A Ga atom (bonded to 2 N at 1.97 to 2.00 Å, 1 O at 2.19 Å and 1 Al at 2.52 Å; 2.1 Å from the defect's centre; 0.6 Å into the GaN from the interface at the Ga face (0001) of GaN) at an N vacancy (charge +1; 1.5 Å into the GaN from the interface at the Ga face (0001) of GaN) in a stack of Al2O3/GaN(0001) was studied in r2SCAN ΔSCF on HSE06 geometries (remark: atoms' shifts narrowly missed their lab check; one small model of the interface; the glass has partly ordered; includes a wider rearrangement of the stack; atoms move off their sites), where its Ga 2p binding energy minus its average over interior sites of the GaN without the defect equals 0.36 eV.
Within PBEsol on HSE06 geometries, B on Si's site next to Mg on Si's site in beta-Si3N4 (P63/m) (charge -2, spin 1/2, about Cs symmetry, nucleus: N with 1 B at 1.60 Å and 2 Si at 1.72 to 1.73 Å, 2.52 Å from the atom with the most spin, mean of 2 alike) is found to have an isotropic part of the nitrogen-14 hyperfine tensor of 5.97 MHz, a dipolar hyperfine coupling T of ¹⁴N (A∥ = A_iso + 2T) of 2.69 MHz, a CQ(¹⁴N) of -2.27 MHz and a net spin within the atom's Voronoi cell of 0.049 electrons.
Within rev-vdW-DF2//r2SCAN+rVV10, the reaction ZrI3* + F* → Zr vacancy + ZrFI3(g) at a top Zr atom (originally bonded to 6 F; already out on the surface, 6.4 Å from its lattice site) on ZrO2(-111) (monoclinic, fluorinated surface, 18.0 F/nm²) (in a rebuilt form of the surface, 1.33 nm² cell) (remark: not checked against measurements; the surface has many rebuilt forms, and lower ones may exist; the surface is metastable, as it has a lower form) is found to have an etch product desorption energy of 1.88 eV.
Within r2SCAN with a full core hole, an O atom (neighbours Zn at 1.86 Å (which has 4 O), In at 2.08 Å (6 O), In at 2.14 Å (4 O); 2.7 Å from the defect) at an O vacancy (charge 0; the missing O was bonded to 2 In, 1 Ga and 1 Zn; nearest metals In at 1.4 Å, Ga at 1.7 Å, In at 2.5 Å, Zn at 2.6 Å and In at 3.5 Å) in amorphous phase of In-Ga-Zn-O with 10:1:1 cation stoichiometry (1 eV broadening, energy scale calibrated to ZnO's measured peak) (remark: not checked against measurements; a learned potential made the glass) is found to have an O K-edge XAS peak cross-section (1st of 3 peaks) of 0.93 Mb, a σ_abs at O K-edge peak 2 of 3 of 0.85 Mb and an absolute height of the 3rd of 3 oxygen K-edge absorption peaks of 0.62 Mb.
Within HSE06 ΔSCF on r2SCAN geometries, the complex formed by a Mg substitutional on Al and a Zr substitutional on Al in AlN (charge 0, atom: Mg with 4 N at 1.99 to 2.07 Å, part of the defect) (remark: such values missed their lab check, which had only other elements; the frozen core may make Mg's shifts 10 to 20% too large) is found to have a Mg 2p XPS chemical shift vs. Mg on the Al site (q = -1) of 0.60 eV.
Within DFT (r2SCAN), a hydroxyl's O at interstitial H (charge -1; with two electrons trapped on metals) in amorphous In-Ga-Zn oxide (In:Ga:Zn = 1:4:1) (remark: such values missed their lab check; a learned potential made the glass; some sites may ionize in a larger cell; some sites aren't minima in HSE06; most sites include a lasting rearrangement of the glass; most sites are probably less stable than at charge +1) is found to have a ¹⁷O C_Q magnitude (mean of 34 sites) of 5.75 MHz, a minimum magnitude of the ¹⁷O quadrupolar coupling constant C_Q over 34 sites of 2.16 MHz, a maximum magnitude of the ¹⁷O quadrupolar coupling constant C_Q over 34 sites of 7.61 MHz, a ¹⁷O NQCC (C_Q) magnitude scatter (1σ, N = 34 sites) of 1.24 MHz, a magnitude of the ¹⁷O quadrupole coupling constant C_Q (e²qQ/h), mean of 7 sites bonded to 2 Ga of 6.48 MHz and a ¹⁷O C_Q magnitude (mean of the 7 sites with 1 In and 1 Ga neighbors) of 6.08 MHz.
One impact of a neutral 25 eV Cl atom on (100)-oriented Si slab with a 2×1 reconstruction and every dimer atom singly terminated by Cl (incident along the normal, on a line that passes 1.91 Å from Si 1.2 Å below the top and 0.14 Å from Si 2.5 Å below the top, slab at 0 K) was studied in r2SCAN molecular dynamics (remark: one trajectory, not a mean), where its distance of closest approach between the projectile and any Cl atom equals 2.60 Å, its distance of closest approach between the projectile and any Si atom equals 1.49 Å, its highest single-atom silicon recoil energy in the target equals 18.21 eV and its highest single-atom chlorine recoil energy in the target equals 0.10 eV.
Within r2SCAN+rVV10, a free-standing TiO2(001) thin film (rutile, P42/mnm, 10 cation layers) (2×2 cell, with 8 HF taken up on each face per 84 Å² cell) (remark: not checked against measurements; sensitive to the arrangement of H) is found to have an average bond length in cation layer 7 from the surface with the higher vacuum level of 1.952 Å, an average bond length in cation layer 8 from the surface with the higher vacuum level of 1.950 Å, an average bond length in cation layer 9 from the surface with the higher vacuum level of 1.937 Å and an average bond length in cation layer 10 from the surface with the higher vacuum level of 1.898 Å.